DFT results

formula; space group; case; theory; result
NiCuZnAl; F-43m; (110) surface, slab thickness = 6.1 Å; r2SCAN; work function 4.8 eV
Ca2MgNi2; Immm; (100) surface, slab thickness = 12.4 Å; PBEsol; surface formation energy 1.0 J m⁻²